SnGe [#119] (+2.4% biaxial strain in (001), no Poisson relaxation) was studied in r2SCAN meta-GGA, where its mean distance to the closest neighbouring atom equals 2.664 angstrom, its minimum distance from Ge to its nearest neighbors equals 2.591 angstrom and its longest Ge–neighbour distance in the first coordination sphere equals 2.694 angstrom.
Within DFT (PBE), Ti<sub>4</sub>HfN<sub>5</sub> [#71] (shear strain of +1.2% between the [010] and [001] directions) is found to have a mean distance to the closest neighbouring atom of 2.133 angstrom, a minimum distance from N to its nearest neighbors of 2.116 angstrom and a longest N–neighbour distance in the first coordination sphere of 2.209 angstrom.
Within DFT (PBEsol), Ge<sub>2</sub>Si<sub>5</sub>C [#25] (shear strain of +3.6% between the [010] and [001] directions) is found to have a mean distance to the closest neighbouring atom of 2.157 angstrom, a minimum distance from Si to its nearest neighbors of 1.914 angstrom and a longest Si–neighbour distance in the first coordination sphere of 2.445 angstrom.
CdCrF4 [I4/mcm] (+1.5% shear strain between [110] and [001]) was studied in DFT (PBE), where its mean distance to the closest neighbouring atom equals 2.048 angstrom, its minimum distance from Cr to its nearest neighbors equals 1.977 angstrom and its longest Cr–neighbour distance in the first coordination sphere equals 1.991 angstrom.
ZrSi<sub>2</sub> (zirconium disilicide) [#70] (same cell size and shape as TiSi<sub>2</sub>) was studied in DFT (PBEsol), where its mean distance to the closest neighbouring atom equals 2.513 angstrom and its mean distance d<sub>avg</sub> of the 10 nearest atoms from the Zr site equals 2.663 angstrom.
Within r2SCAN meta-GGA, Pd<sub>4</sub>Ir<sub>4</sub>GeSi<sub>7</sub> [#6] (shear strain of +4.5% between the [010] and [001] directions) is found to have a mean distance to the closest neighbouring atom of 2.405 angstrom, a minimum distance from Pd to its nearest neighbors of 2.409 angstrom and a longest Pd–neighbour distance in the first coordination sphere of 3.038 angstrom.
Na<sub>2</sub>ClI [#166] (same cell size and shape as Ag<sub>2</sub>ClI) was studied in DFT-LDA, where its mean distance to the closest neighbouring atom equals 2.765 angstrom and its mean distance d<sub>avg</sub> of the 6 nearest atoms from the Na site equals 2.830 angstrom.